DFT results

formula & system & theory & ionization energy without geometry relaxation [eV] & adiabatic ionisation energy [eV] \\
\hline
gaseous PhSH & name: benzenethiol & PBE0-D3(BJ)//ωB97X-D3(BJ) & 8.19 & 8.09 \\